DD-RSH-CAM predicts that Pd on B's site in h-BN (P63/mmc) has a d_min(Pd–N), q = -2 of 2.05 angstrom, a distance of the Pd atom from the lattice site, charge -2 of 1.16 angstrom, a d_min(Pd–N), q = -3 of 2.09 angstrom and a distance of the Pd atom from the lattice site, charge -3 of 1.42 angstrom.
DFT (r2SCAN) predicts that Pd(i) in α-silicon nitride (remark: this charge state isn't settled) has a d_min(Pd–N), q = +2 of 2.35 angstrom.